Computed values

orthorhombic WCr$_{2}$Si$_{6}$ (space group C222, no. 21), (001) slab, d$_{slab}$ = 19.2 Å; LDA (remark: doubtful: it includes the strain energy of another functional's geometry); E$_{surf}$ 2.21 J m-2